Simulation summary

Formula, Symmetry, System, Method, Remark, Substitution energy [eV]
In3Pd2, P-3m1, "vanadium substituting for indium (6-fold site), on 1 of 18 sublattice sites", PBEsol, doubtful, 1.7
1T-SiTe2, P-3m1, "iridium substituting for silicon, on 1 of 9 sublattice sites", r2SCAN+rVV10, doubtful: two programs disagree under rev-vdW-DF2, -1.8
GeTaV, P-62m, "chromium substituting for vanadium, on 1 of 9 sublattice sites", SevenNet-l3i5 (machine-learned potential), -, 0.2
Al5Pd6, C2/m, "cadmium substituting for palladium (13-fold site), on 1 of 18 sublattice sites", PBEsol, doubtful: a label or description may not fit the structure that was computed, 0.8
orthorhombic MgGeN2, Pna21, "Ir substituting for Ge, 1 in 8", MACE-MPA-0 (machine-learned potential), -, 4.4
ζ′-Au5Sn, -, "iridium substituting for gold (next to 10 Au and 2 Sn), on 1 of 20 sublattice sites", r2SCAN+rVV10, doubtful: it includes the strain energy of another functional's geometry, 1.0
PdSr2Zn5, P21/m, "nickel substituting for zinc (3-fold site), on 1 of 20 sublattice sites", HSE06, -, 0.7
Bi2O9Si3, P63/m, "erbium substituting for bismuth, on 1 of 4 sublattice sites", PBEsol, -, -5.0
AlFe4Si3, P4/mmm, "indium substituting for aluminum, on 1 of 4 sublattice sites", r2SCAN+SOC, -, 3.2
Co4Ti3Zn, R-3m, "manganese substituting for titanium (14-fold site), on 1 of 12 sublattice sites", PBEsol, -, 0.9
InO4Sn, I-4m2, "lead substituting for tin, on 1 of 5 sublattice sites", r2SCAN, -, 2.8
BrSbSr2, R-3m, "tellurium substituting for antimony, on 1 of 7 sublattice sites", OFR2, doubtful: it includes the strain energy of another functional's geometry, -0.8